Simulation summary

MoSe2, sheet
functional: GGA-PBE
average in-plane Young's modulus of the sheet: 103.6 N/m

ordered W0.5Mo0.5S2, 2D sheet
functional: GGA-PBE
average in-plane Young's modulus of the sheet: 131.2 N/m

HfZrSnSe6, sheet
functional: PET-OMAD-S (machine-learned potential)
average in-plane Young's modulus of the sheet: 50.34 N/m

SnPbCl4, 2D sheet
functional: PET-OMat-S (machine-learned potential)
average in-plane Young's modulus of the sheet: 15.90 N/m

InSe, 2D sheet
functional: PET-OMat-S (machine-learned potential)
average in-plane Young's modulus of the sheet: 42.68 N/m

ordered GaTe0.5Se0.5, 2D sheet
functional: PET-MAD-S 1.6 (machine-learned potential)
average in-plane Young's modulus of the sheet: 63.08 N/m

LiBr, 2D sheet
functional: vdW-DF
average in-plane Young's modulus of the sheet: 10.74 N/m

Bi2CdSe4, 2D sheet
functional: GGA-PBEsol
average in-plane Young's modulus of the sheet: 82.47 N/m

ordered Zn0.5Hg0.5Br2, 2D sheet
functional: GGA-PBEsol
average in-plane Young's modulus of the sheet: 20.17 N/m

MoTe2, 2D sheet
functional: GGA-PBEsol
average in-plane Young's modulus of the sheet: 87.77 N/m

SnCl2, 2D sheet
functional: GGA-PBEsol
average in-plane Young's modulus of the sheet: 15.79 N/m

SbOBr, sheet
functional: SevenNet-0 (machine-learned potential)
average in-plane Young's modulus of the sheet: 37.91 N/m

InCl3, sheet
functional: MACE-MPA-0 (machine-learned potential)
average in-plane Young's modulus of the sheet: 15.90 N/m

ZrSe2, 2D sheet
functional: MACE-MPA-0 (machine-learned potential)
average in-plane Young's modulus of the sheet: 60.14 N/m

ordered W0.5Mo0.5Se2, 2D sheet
functional: GFN1-xTB (tight binding)
average in-plane Young's modulus of the sheet: 90.12 N/m

ordered In0.5Ga0.5Te, 2D sheet
functional: PET-OMat-S (machine-learned potential)
average in-plane Young's modulus of the sheet: 43.69 N/m

HfTiS4, sheet
functional: PET-OMat-S (machine-learned potential)
average in-plane Young's modulus of the sheet: 75.27 N/m

ZnCaCl4, 2D sheet
functional: GGA-PBE
average in-plane Young's modulus of the sheet: 29.45 N/m

TiMgO3, 2D sheet
functional: PET-OMAD-S (machine-learned potential)
average in-plane Young's modulus of the sheet: 101.3 N/m

ScSbSeTe2, 2D sheet
functional: GGA-PBE
average in-plane Young's modulus of the sheet: 56.77 N/m

NbS2I2, sheet
functional: r²SCAN
average in-plane Young's modulus of the sheet: 41.75 N/m

AlBN2, 2D sheet
functional: GGA-PBEsol
average in-plane Young's modulus of the sheet: 147.4 N/m

GeBi2Te4, 2D sheet
functional: GGA-PBE
average in-plane Young's modulus of the sheet: 76.77 N/m

PdTe2, 2D sheet
functional: MACE-MPA-0 (machine-learned potential)
average in-plane Young's modulus of the sheet: 34.21 N/m

TiSSe, 2D sheet
functional: PET-OMat-S (machine-learned potential)
average in-plane Young's modulus of the sheet: 57.76 N/m

WO2, 2D sheet
functional: r²SCAN
average in-plane Young's modulus of the sheet: 251.3 N/m

PtS2, sheet
functional: GFN1-xTB (tight binding)
average in-plane Young's modulus of the sheet: 50.76 N/m

ZrSSe, 2D sheet
functional: PET-OMat-S (machine-learned potential)
average in-plane Young's modulus of the sheet: 64.33 N/m

PbSiAs2, sheet
functional: PET-OMat-S (machine-learned potential)
average in-plane Young's modulus of the sheet: 62.89 N/m

MoSeTe, sheet
functional: WC
average in-plane Young's modulus of the sheet: 96.76 N/m

Sb2OSe2, 2D sheet
functional: GGA-PBE
remark: doubtful: the k-mesh, or the interpolation on it, may be too coarse
average in-plane Young's modulus of the sheet: 109.8 N/m

GaInSSe, 2D sheet
functional: GGA-PBEsol
average in-plane Young's modulus of the sheet: 63.75 N/m